Computed values

TiZrIn$_2$F$_{10}$ (space group Cm) / DFT-LDA / theoretical E$_{gap}$ 1.8 eV
GaAlHgTe$_2$Se$_2$ (space group P1) / WC / theoretical E$_{gap}$ 1.0 eV